{"compound": "Σ31 (651)[-111] symmetric tilt grain boundary in fcc Al", "method": "r2SCAN", "shortest Al-Al distance [Å]": 2.57}
{"compound": "Σ25 (430)[001] symmetric tilt grain boundary in CsCl-type RhAl", "method": "r2SCAN", "shortest Al-Al distance [Å]": 2.51, "shortest Al-Rh distance [Å]": 2.44, "shortest Rh-Rh distance [Å]": 2.67}
{"compound": "the Σ35 (513)[11-2] symmetric tilt grain boundary in CsCl-type NiAl", "method": "r2SCAN", "shortest Al-Al distance [Å]": 2.62, "shortest Al-Ni distance [Å]": 2.27, "shortest Ni-Ni distance [Å]": 2.38}